Within rev-vdW-DF2//r²SCAN+rVV10, the reaction Hf(NEtMe)4 → C12H31HfN4* + H* (by C-H scission; Hf(NEtMe)4 = tetrakis(ethylmethylamido)hafnium) at a full inhibitor layer of aniline (bound by aniline → C6H6N* + ½ H2; 2.0 per nm²), less one molecule per cell, on bare W(110) (1.48 nm² cell) (remark: not checked against measurements) is found to have a reaction energy from the separated reactants to the adsorbed products of -2.18 eV.